DFT results

| Compound | Symmetry | Method | Result |
|---|---|---|---|
| Li4PdCd | Cmcm | r2SCAN | main component V_zz of the EFG tensor at Pd -5.82 ×10²¹ V/m²; EFG asymmetry parameter η at the Pd site 0.19; magnitude of the Pd quadrupole coupling constant 92.8 MHz; highest-frequency Pd NQR line 27.6 MHz; main component V_zz of the EFG tensor at Cd -12.5 ×10²¹ V/m²; EFG asymmetry parameter η at the Cd site 0.02 |
| HgSb2 (mercury antimonide) | Cmcm | r²SCAN+rVV10 | NN Sb–Sb separation 2.91 Å; minimum mercury–antimony bond distance d_min 3.01 Å |